Simulation summary

| formula | system | functional | remark | result |
|---|---|---|---|---|
| orthorhombic perovskite BaTiO3 | La replacing Ba | DFT-HSE06 | further charges may be stable; By its imaginary polar vibration the perfect crystal would distort at 0 K, and these numbers are for the undistorted form | spectral width of the emission at T = 300 K (h⁺ capture, initial q = 0) 0.67 eV |
| SiC | Be diffusing interstitially, 3C, q = +2 | RPA+ on HSE06's orbitals | this method missed its lab check | migration energy Em for 3D transport 2.62 eV |